With DFT-LDA, we obtain for Mg3Ga (I4/mmm) a volume of 19.4 A^3/atom.

Calculations on GaScN2 (No. 156) (-4.5% [1-100] uniaxial strain) with r²SCAN yield a volume of 12.8 A^3/atom.